Q: What does binary-encounter-Bethe (BEB) theory on G0W0 levels//ωB97X-D3(BJ) give for gaseous ZrCl3(StBu) (name: (tert-butanethiolato)trichlorozirconium) (remark: not checked against measurements)?
A: The σ_ion (total, electron impact, 10 eV) is 0.0728 Å², the σ_ion (total, electron impact, 12 eV) is 0.747 Å², the σ_ion (total, electron impact, 15 eV) is 4.42 Å², the σ_ion (total, electron impact, 20 eV) is 11.6 Å², the σ_ion (total, electron impact, 30 eV) is 21.2 Å² and the σ_ion (total, electron impact, 50 eV) is 28.6 Å².

Task: estimate the binary-encounter-Bethe (BEB) theory on G0W0 levels//ωB97X-D3(BJ) result for gaseous RuF2(NH2) (name: amidodifluororuthenium) (remark: not checked against measurements; a ground state's spin is unsure).
Answer: σ_ion (total, electron impact, 10 eV) 0.0665 Å², σ_ion (total, electron impact, 12 eV) 0.481 Å², σ_ion (total, electron impact, 15 eV) 1.37 Å², σ_ion (total, electron impact, 20 eV) 3.51 Å², σ_ion (total, electron impact, 30 eV) 6.68 Å² and σ_ion (total, electron impact, 50 eV) 9.63 Å²

Task: estimate the binary-encounter-Bethe (BEB) theory on G0W0 levels//ωB97X-D3(BJ) result for gaseous MgMe(NH2) (name: amido(methyl)magnesium) (remark: not checked against measurements).
Answer: σ_ion (total, electron impact, 10 eV) 0.268 Å², σ_ion (total, electron impact, 12 eV) 0.945 Å², σ_ion (total, electron impact, 15 eV) 2.26 Å², σ_ion (total, electron impact, 20 eV) 4.54 Å², σ_ion (total, electron impact, 30 eV) 7.37 Å² and σ_ion (total, electron impact, 50 eV) 9.32 Å²

Q: What does binary-encounter-Bethe (BEB) theory on G0W0 levels//ωB97X-D3(BJ) give for gaseous Hf(OMe)4(PH3) (name: tetramethoxo(phosphine)hafnium) (remark: not checked against measurements)?
A: The σ_ion (total, electron impact, 10 eV) is 0.113 Å², the σ_ion (total, electron impact, 12 eV) is 1.48 Å², the σ_ion (total, electron impact, 15 eV) is 4.17 Å², the σ_ion (total, electron impact, 20 eV) is 10.8 Å², the σ_ion (total, electron impact, 30 eV) is 20.0 Å² and the σ_ion (total, electron impact, 50 eV) is 27.8 Å².

Q: What does binary-encounter-Bethe (BEB) theory on G0W0 levels//ωB97X-D3(BJ) give for gaseous BCl(OH) (name: chloro(hydroxo)boron) (remark: not checked against measurements)?
A: The σ_ion (total, electron impact, 10 eV) is 0.101 Å², the σ_ion (total, electron impact, 12 eV) is 0.282 Å², the σ_ion (total, electron impact, 15 eV) is 0.937 Å², the σ_ion (total, electron impact, 20 eV) is 2.48 Å², the σ_ion (total, electron impact, 30 eV) is 4.73 Å² and the σ_ion (total, electron impact, 50 eV) is 6.64 Å².

Q: What does binary-encounter-Bethe (BEB) theory on G0W0 levels//ωB97X-D3(BJ) give for gaseous ZrCl3(Me-amd) (name: trichloro(N,N'-dimethylacetamidinato)zirconium) (remark: not checked against measurements)?
A: The σ_ion (total, electron impact, 10 eV) is 0.134 Å², the σ_ion (total, electron impact, 12 eV) is 0.887 Å², the σ_ion (total, electron impact, 15 eV) is 4.53 Å², the σ_ion (total, electron impact, 20 eV) is 11.4 Å², the σ_ion (total, electron impact, 30 eV) is 20.8 Å² and the σ_ion (total, electron impact, 50 eV) is 28.4 Å².

Task: estimate the binary-encounter-Bethe (BEB) theory on G0W0 levels//ωB97X-D3(BJ) result for gaseous Ti(GeH3)(NMe2)3 (name: tris(dimethylamido)(germyl)titanium) (remark: not checked against measurements).
Answer: σ_ion (total, electron impact, 10 eV) 1.12 Å², σ_ion (total, electron impact, 12 eV) 3.05 Å², σ_ion (total, electron impact, 15 eV) 6.96 Å², σ_ion (total, electron impact, 20 eV) 15.0 Å², σ_ion (total, electron impact, 30 eV) 26.0 Å² and σ_ion (total, electron impact, 50 eV) 34.3 Å²

Task: estimate the binary-encounter-Bethe (BEB) theory on G0W0 levels//ωB97X-D3(BJ) result for gaseous SiF(NH2)2 (name: diamidofluorosilicon) (remark: not checked against measurements).
Answer: σ_ion (total, electron impact, 10 eV) 0.197 Å², σ_ion (total, electron impact, 12 eV) 0.620 Å², σ_ion (total, electron impact, 15 eV) 1.46 Å², σ_ion (total, electron impact, 20 eV) 3.29 Å², σ_ion (total, electron impact, 30 eV) 6.21 Å² and σ_ion (total, electron impact, 50 eV) 8.83 Å²

Task: estimate the binary-encounter-Bethe (BEB) theory on G0W0 levels//ωB97X-D3(BJ) result for gaseous SnCl(OH)2 (name: chlorodihydroxotin) (remark: not checked against measurements).
Answer: σ_ion (total, electron impact, 10 eV) 0.0377 Å², σ_ion (total, electron impact, 12 eV) 0.230 Å², σ_ion (total, electron impact, 15 eV) 1.55 Å², σ_ion (total, electron impact, 20 eV) 4.04 Å², σ_ion (total, electron impact, 30 eV) 7.49 Å² and σ_ion (total, electron impact, 50 eV) 10.4 Å²

Task: estimate the binary-encounter-Bethe (BEB) theory on G0W0 levels//ωB97X-D3(BJ) result for gaseous Ir(OMe)3 (name: trimethoxoiridium) (remark: not checked against measurements).
Answer: σ_ion (total, electron impact, 10 eV) 0.760 Å², σ_ion (total, electron impact, 12 eV) 1.79 Å², σ_ion (total, electron impact, 15 eV) 3.96 Å², σ_ion (total, electron impact, 20 eV) 8.42 Å², σ_ion (total, electron impact, 30 eV) 14.9 Å² and σ_ion (total, electron impact, 50 eV) 20.5 Å²

Q: What does binary-encounter-Bethe (BEB) theory on G0W0 levels//ωB97X-D3(BJ) give for gaseous SFCl (name: chlorofluorosulfur) (remark: not checked against measurements)?
A: The σ_ion (total, electron impact, 10 eV) is 0.0146 Å², the σ_ion (total, electron impact, 12 eV) is 0.293 Å², the σ_ion (total, electron impact, 15 eV) is 0.970 Å², the σ_ion (total, electron impact, 20 eV) is 2.53 Å², the σ_ion (total, electron impact, 30 eV) is 4.95 Å² and the σ_ion (total, electron impact, 50 eV) is 7.09 Å².

Task: estimate the binary-encounter-Bethe (BEB) theory on G0W0 levels//ωB97X-D3(BJ) result for gaseous SiMeEt (name: ethyl(methyl)silicon) (remark: not checked against measurements).
Answer: σ_ion (total, electron impact, 10 eV) 0.518 Å², σ_ion (total, electron impact, 12 eV) 1.24 Å², σ_ion (total, electron impact, 15 eV) 2.71 Å², σ_ion (total, electron impact, 20 eV) 5.93 Å², σ_ion (total, electron impact, 30 eV) 10.2 Å² and σ_ion (total, electron impact, 50 eV) 13.1 Å²

Task: estimate the binary-encounter-Bethe (BEB) theory on Hartree-Fock orbitals with an ωB97M-V threshold result for gaseous TiClBr2 (name: dibromochlorotitanium) (remark: not checked against measurements; its ionization threshold is unsure).
Answer: σ_ion (total, electron impact, 10 eV) 0.0495 Å², σ_ion (total, electron impact, 12 eV) 0.241 Å² and σ_ion (total, electron impact, 15 eV) 2.23 Å²

Q: What does binary-encounter-Bethe (BEB) theory on G0W0 levels//ωB97X-D3(BJ) give for gaseous Ru(allyl)I(CO)3 (name: (allyl)tricarbonyliodoruthenium) (remark: not checked against measurements)?
A: The σ_ion (total, electron impact, 10 eV) is 0.930 Å², the σ_ion (total, electron impact, 12 eV) is 2.97 Å², the σ_ion (total, electron impact, 15 eV) is 6.10 Å², the σ_ion (total, electron impact, 20 eV) is 11.7 Å², the σ_ion (total, electron impact, 30 eV) is 20.2 Å² and the σ_ion (total, electron impact, 50 eV) is 26.8 Å².

Task: estimate the binary-encounter-Bethe (BEB) theory on G0W0 levels//ωB97X-D3(BJ) result for gaseous Ru(CO)4 (name: tetracarbonylruthenium) (remark: not checked against measurements).
Answer: σ_ion (total, electron impact, 10 eV) 0.602 Å², σ_ion (total, electron impact, 12 eV) 1.54 Å², σ_ion (total, electron impact, 15 eV) 2.82 Å², σ_ion (total, electron impact, 20 eV) 5.99 Å², σ_ion (total, electron impact, 30 eV) 11.5 Å² and σ_ion (total, electron impact, 50 eV) 16.4 Å²

Task: estimate the binary-encounter-Bethe (BEB) theory on Hartree-Fock orbitals with an ωB97M-V threshold result for gaseous Co(CO)3(NO) (name: tricarbonyl(nitrosyl)cobalt) (remark: not checked against measurements; its ionization threshold is unsure; spin-contaminated).
Answer: σ_ion (total, electron impact, 10 eV) 0.318 Å², σ_ion (total, electron impact, 12 eV) 0.677 Å², σ_ion (total, electron impact, 15 eV) 1.21 Å² and σ_ion (total, electron impact, 20 eV) 2.55 Å²